MgZrPdCu [F-43m], (110) surface, 11.3 Å film by EAM (force field) → surface formation energy 1.4 J/m²
HfY2MgO6 [P2_1/c], (010)-oriented surface, 11.3 Å film by r2SCAN+D3(BJ) → surface formation energy 1.7 J/m²
FeCo2Al3 [P4/mmm], (110) surface, 4.0 Å film by EAM (force field) → surface formation energy 1.2 J/m²
CrCo5Al4 [P4/mmm], (110) surface, 8.0 Å film by DFT (r2SCAN) (remark: doubtful: it includes the strain energy of another functional's geometry) → surface formation energy 2.5 J/m²
GaCrTaC [P-3m1], (11-20)-oriented surface, 6.0 Å film by DFT (r2SCAN) → surface formation energy 2.2 J/m²
RhCa2 [I4/mcm], (101)-oriented surface, 9.2 Å film by DFT (PBEsol) → surface formation energy 0.8 J/m²
BiCuCa [P4/nmm], (100)-oriented surface, 11.3 Å film by HSE12s (remark: doubtful: it includes the strain energy of another functional's geometry) → surface formation energy 0.7 J/m²
GaCuU [P6_3/mmc], (10-10)-oriented surface, 15.8 Å film by DFT-LDA → surface formation energy 1.8 J/m²
Al6Fe5 [Immm], (001)-oriented surface, 11.8 Å film by MEAM (force field) → surface formation energy 1.6 J/m²
Al4NiSc [P2_1/m], (110)-oriented surface, 7.6 Å film by DFT (r2SCAN) → surface formation energy 1.7 J/m²
gamma-FeSi2, (110)-oriented surface, 3.8 Å film by DFT (r2SCAN) → surface formation energy 1.6 J/m²
Zn4CdS2Te3 [Cm], (010)-oriented surface, 8.3 Å film by optPBE-vdW (remark: doubtful: it includes the strain energy of another functional's geometry) → surface formation energy 0.4 J/m²